crystal & theory & remark & result \\
\hline
P63/mmc Ti3Al(10-10) on P42/mnm FeF2(101) & r2SCAN+rVV10 & this method failed a lab check: work of separation & work of separation 2.46 J m⁻² \\
AlP(110) on an AlGaN$_2$(100) [wurtzite (11-20)] substrate & r2SCAN+rVV10 & - & work of separation 1.61 J m⁻²; minimum interfacial distance 1.78 Å; interface dipole 0.328 eV \\
Ni(111) on a SrAgP(0001) substrate & r2SCAN+rVV10 & - & minimum interfacial distance 2.16 Å; interface dipole 0.338 eV \\
BaF$_2$(111)/NaF(100) heterointerface & r2SCAN+rVV10 with HSE06 band edges & - & valence-band offset (BaF$_2$ minus NaF) -0.464 eV; conduction-band offset (BaF$_2$ minus NaF) -0.465 eV \\